Computed values

germanium monoxide (GeO) [#31] was studied in r2SCAN+rVV10, where its one-dimensional r.m.s. amplitude of vibration of germanium atoms at 298 K equals 0.100 angstrom and its one-dimensional r.m.s. amplitude of vibration of oxygen atoms at 298 K equals 0.108 angstrom.